Calculated properties

HSE12s gives the (001) surface of LiScF4 [I41/a] (12.5 Å film) an ionization energy of 11.4 eV.

DFT (PBEsol) predicts that CoFe [P4mm] has a lattice constant a of 2.795 Å and a lattice constant c of 11.24 Å.

vdW-DF-cx predicts that the (100) Co1 Ge1 Ir1 Ti1 surface [I-4m2, #119] (slab thickness = 3.8 Å) has a work function of 3.4 eV.

r2SCAN meta-GGA gives the (110) Mo1 Nb3 Ru1 surface [Cmcm, #63] (slab thickness = 8.7 Å) a surface energy of 2.8 J/m2.

HSE06 hybrid DFT gives a P substitutional on As (P_{As}) in As1 Ba2 [I4/mmm, #139] (1/10 substitution) a density of states within about 0.4 eV of the Fermi level of 0.436 states/eV per atom.

HSE06 hybrid DFT predicts that the (11-20) Ge5 S1 Se3 Te1 surface [R3m, #160] (slab thickness = 4.0 Å) has a mean distance to the nearest neighbour of 2.531 Å, a distance between the film's outermost nuclei of 2.120 Å and a shortest distance between two atoms of 2.361 Å.

r2SCAN meta-GGA predicts that Au5Ag4In2 [Pbam] has a volume of 19 Å³/atom.

DFT (PBEsol) predicts that a neutral Pt vacancy (V_{Pt}) (next to 12 Pt) in Mo1 Pt7 [I4/mmm, #139] (supercell of 40 atoms) has a density of states within about 0.4 eV of the Fermi level of 1.141 states/eV per atom.

B3PW91 gives a neutral Ca vacancy (V_{Ca}) in Ca6 Ge1 O8 [Fm-3m, #225] (supercell of 30 atoms) (remark: doubtful: the run may have ended in a false, metastable or unconverged electronic or spin state) a calculated widest gap near the Fermi level of 3.191 eV, a calculated gap between filled and empty levels of 0.000 eV and a largest spin moment on one atom of 0.370 μB.

r2SCAN meta-GGA gives neutral Mg on the Cu site (Mg_{Cu}) (6-fold site) in Cu5 Mg1 [F-43m, #216] (supercell of 48 atoms) a density of states within about 0.4 eV of the Fermi level of 0.346 states/eV per atom.

r2SCAN meta-GGA predicts that Ag3 Au1 Sn2 Te8 Ti2 [C2, #5] (remark: doubtful: the gap is so narrow that the bands may be inverted) has a mean electron effective mass of 0.66 m_e.

r2SCAN meta-GGA predicts that Ge2 Hf1 [C2/c, #15] has a lattice constant a of 3.786 Å, a lattice constant b of 15.05 Å and a lattice constant c of 3.748 Å.

HSE06 hybrid DFT predicts that a neutral Ga vacancy (V_{Ga}) (next to 1 N) in Al1 Ga2 N2 P1 [P3m1, #156] (24-atom cell, μi = μi(pure element)) (remark: doubtful: it includes the strain energy of another functional's geometry) has a formation energy of 1.5 eV.

DFT-LDA predicts that Cu1 Mg1 Se4 Zn2 [I-42m, #121] has a density of states within about 0.2 eV of the Fermi level of 0.604 states/eV per atom.

HSE06 hybrid DFT gives Ga6Al2P2SiSb5 [Amm2] (far pair) a calculated widest gap near the Fermi level of 0.601 eV and a calculated gap between filled and empty levels of 0.000 eV.

r2SCAN meta-GGA gives a Sc substitutional on Ta (Sc_{Ta}) in Co2 Ta1 [Fd-3m, #227] (1/8 substitution) a density of states within about 0.4 eV of the Fermi level of 0.977 states/eV per atom, a spin polarisation near the Fermi level of -0.47 % and a largest spin moment on one atom of 1.488 μB.

r2SCAN meta-GGA predicts that the (001) orthorhombic TlO4Cl surface [Pnma, #62] (slab thickness = 3.7 Å) has an ionization energy of 7.6 eV.

DFT (PBEsol) predicts that Ga2 Ir1 Ti5 [I4/mmm, #139] has a bulk modulus of 153 GPa.

PET-OMat-S (machine-learned potential) predicts that a neutral Re vacancy (V_{Re}) (6-fold site) in P4 Re3 [P-1, #2] (35-atom host supercell, Re-rich regime) has a formation energy of 1.7 eV.

DFT (PBEsol) predicts that neutral Pd on the Ga site (Pd_{Ga}) in Ba2 Ga1 Pd1 Rh1 [P4/nmm, #129] (supercell of 30 atoms) has a density of states within about 0.4 eV of the Fermi level of 0.502 states/eV per atom.

MS-B86bl predicts that AgInSn2 [P4/mmm] has a density of states within about 0.2 eV of the Fermi level of 0.405 states/eV per atom and a mean Fermi velocity of 9.640 10⁵ m/s.

DFT (PBEsol) gives the (010) C1 Li1 N1 S1 surface [Pnma, #62] (slab thickness = 5.4 Å) a surface energy of 0.2 J/m2.

r²SCAN+rVV10 predicts that the (11-20) Au1 Ba4 Rh2 Zn1 surface [P-6m2, #187] (slab thickness = 11.3 Å) has a work function of 2.6 eV.

HSE06 hybrid DFT predicts that InAl4As3Sb2 [Imm2] has a calculated band gap of 1.6 eV.

r2SCAN meta-GGA predicts that a Tb substitutional on Y (Tb_{Y}) in Ga9 Sc1 Y2 [P4/mmm, #123] (1/4 substitution) has a substitution energy of 0.0 eV.

revTPSS predicts that orthorhombic InVO4 has a calculated band gap of 3.3 eV.

HSE06 hybrid DFT predicts that Ge substituting for In in InBi [P4/nmm] (1 in 16) has a density of states within about 0.4 eV of the Fermi level of 0.288 states/eV per atom.

DFT (PBEsol) gives ordered Sn0.2Ge0.8 [C2/m, #12] (remark: doubtful: it relaxed to a cell whose proportions differ from the given one's by over 8%) a density of states within about 0.4 eV of the Fermi level of 0.161 states/eV per atom.

r²SCAN+SOC predicts that an In substitutional on Zn (In_{Zn}) (8-fold site) in Ca4 Sn1 Zn3 [R-3m, #166] (1/12 substitution) has a substitution energy of -0.9 eV.

DFT (PBEsol) gives Zr7TiO4 [P3m1] a formation energy of -1.9 eV/atom.

PBE0@PBE gives an atomically thin sheet of Bi1 Br3 [P21/c, #14] (2-layer stack) an electron affinity of 3.7 eV.

HSE06 hybrid DFT gives a (001) thin film of Ag1 Mn1 Sn1 Te3 (approximately 9 Å thick, indexed in the unit cell of the ordered structure) a net magnetic moment of 0.7 μB/atom.